[harmonic transition-state theory on RPBE//rev-vdW-DF2] the reaction CNH* → NH* + C* on Mo/N-terminated β-Mo2N(001) (remark: the saddle has no imaginary mode on a rigid slab): log10 of the site-normalized backward rate constant in s⁻¹ at unit coverages, 300 °C = -8.4
[harmonic transition-state theory on r²SCAN+rVV10//rev-vdW-DF2] the reaction OSiO* → SiO* + O* on Si-terminated C54-TiSi2(111) (remark: the same calculation in rev-vdW-DF2 missed its lab check on barriers; the surface itself rearranges; a lower minimum than the products' lies just after the saddle): log10 of the site-normalized backward rate constant in s⁻¹ at unit coverages, 300 °C = 8.6
[harmonic transition-state theory on r²SCAN+rVV10//rev-vdW-DF2] Al(N(CH₃)₂)2* + TiF₄* → Al(N(CH₃)₂)2F* + TiF₃* on the Al-terminated γ-TiAl(110) surface (remark: the same calculation in rev-vdW-DF2 missed its lab check on barriers; the energy of spin polarization is rev-vdW-DF2's; the slab's lower magnetic state isn't used): log10 of the site-normalized backward rate constant in s⁻¹ at unit coverages, 300 °C = 12.2
[harmonic transition-state theory on r²SCAN+rVV10//rev-vdW-DF2] surface reaction SiH₃SiH₂_ads → SiH₃_ads + SiH₂_ads over Mo(321) (remark: the same calculation in rev-vdW-DF2 missed its lab check on barriers; the barrier may be far too high, as the path may not begin at the reactant's lowest pose): log10 of the site-normalized backward rate constant in s⁻¹ at unit coverages, 300 °C = -6.0
[harmonic transition-state theory on RPBE//rev-vdW-DF2] surface decomposition of SiHOH* to SiOH* + H* on the Si termination of tetragonal-phase MoSi₂(112) (remark: the surface itself rearranges): log10 of the site-normalized backward rate constant in s⁻¹ at unit coverages, 300 °C = 4.3
[harmonic transition-state theory on r²SCAN+rVV10//rev-vdW-DF2] reaction Ti(CH3)CpCl2* + H* → TiCpCl2* + CH4* on Al-terminated Al3Ti(110) (remark: the same calculation in rev-vdW-DF2 missed its lab check on barriers; may include the slab's own magnetism; the barrier may be far too high, as the path may not begin at the reactant's lowest pose): log10 of the site-normalized backward rate constant in s⁻¹ at unit coverages, 300 °C = -10.0
[harmonic transition-state theory on rev-vdW-DF2] the reaction CoH(PF3)4* + H* → Co(PF3)4* + H2* on Si-terminated CoSi2(111) (remark: this method missed its lab check on barriers; the surface itself rearranges; probably too high; only an estimate, as no saddle converged): log10 of the site-normalized backward rate constant in s⁻¹ at unit coverages, 300 °C = 7.9
[harmonic transition-state theory on r²SCAN+rVV10//rev-vdW-DF2] H loss from adsorbed CH₃C(CH₃)NC to give CH₃C(CH₂)NC* and H* on the Ni/Si termination of NiSi(111) in the presence of preadsorbed Si (13.0 atoms nm⁻²), in-plane cell area 1.16 nm² (remark: the same calculation in rev-vdW-DF2 missed its lab check on clean surfaces' barriers; the surface itself rearranges): log10 of the site-normalized backward rate constant in s⁻¹ at unit coverages, 300 °C = 3.9